PBEsol+SOC run on UBi2O6 [P-3m1] finished: computed Eg^dir = 1.588 eV
PBEsol run on PtRuF6 [P312] finished: magnetic moment per atom = 0.01 μB/atom
MACE-MPA-0 (machine-learned potential) run on AgCu2AlTe4 [I-42m, No. 121] (remark: without LO-TO splitting) finished: ω_max(Γ) = 281 1/cm
PBEsol run on Ag2InGaO4 [P312, No. 149] finished: strong-absorption onset (α = 10 μm⁻¹) = 2.920 eV, reflectivity R(λ = 589 nm) = 21.71 %, real refractive index (589 nm) = 2.744, extinction coefficient κ (λ = 589 nm) = 0.032, real refractive index (193 nm) = 1.479, extinction coefficient κ (λ = 193 nm) = 0.781
PBEsol run on Al5NAs2Sb2 [Cm, No. 8], at 1 GPa finished: DOS within ~0.2 eV of EF = 0.097 states/eV per atom
r2SCAN+D3(BJ) run on TaNb3S8 [Imm2, No. 44], at 4.5 GPa finished: lattice parameter a = 3.283 Å, unit cell dimension b = 22.68 Å, lattice parameter c = 5.699 Å, theoretical density = 5.603 g/cm3, avg. NN distance rNN = 2.446 Å, shortest S–X distance (X in the first shell) = 2.430 Å
PBEsol run on AgNi2AsO6 [R3, No. 146], non-spin-polarized finished: computed energy band gap = 0.00 eV
r2SCAN run on LuScCu2O2Se2 [P4mm, No. 99] finished: atomic volume = 15.3 A^3/atom
PBEsol run on Eu2CN2Cl2 [C2/m] finished: θD from the mean sound velocity = 240.5 K
EAM (force field) run on Ta4Au [Fmmm], +0.8% biaxial strain in the (001) plane (remark: doubtful: it relaxed to a cell whose proportions differ from the given one's by over 8%) finished: energy relative to the unstrained structure = 1.847 meV/atom, average in-plane stress (σxx + σyy)/2 (tensile > 0) = 2.005 GPa
HSE06 run on wolframite-type ZnWO4, +1% uniaxial deformation along [001] finished: computed Eg^dir = 4.477 eV, energy relative to the unstrained structure = 0.799 meV/atom, longitudinal stress in uniaxial tension (+) or compression (−) = 2.112 GPa
TASK run on CsSbTe2 [R3m, No. 160], +3.6% [0001]/[11-20] shear strain finished: average electron effective mass = 0.20 m₀
PET-OMat-S (machine-learned potential) run on La3Co7Pd2 [R-3m] finished: compression modulus = 100 GPa
PBEsol run on HgZn4SeTe4 [Cm, No. 8] finished: average electron effective mass = 0.05 m₀
LAK run on K2CAs2 [C2/m] finished: atomic volume = 31.5 A^3/atom
LDA run on MnPd2In [Fm-3m], +1% biaxial strain in the (001) plane finished: DOS within ~0.2 eV of EF = 0.500 states/eV per atom, Fermi-surface average of vF = 6.365 10⁵ m/s, near-EF spin polarization = -26.33 %, maximum site-projected spin moment = 3.619 μ_B, magnetocrystalline anisotropy K per atom (K > 0 for an easy axis) = 0.020 meV/atom, volumetric magnetocrystalline anisotropy Kmc (positive for easy axis, negative for easy plane) = 0.210 MJ/m³; vs measured: unstrained MnPd2In (cubic, Fm-3m): ordered moment 4.3 μB (for Mn, 4.2 K)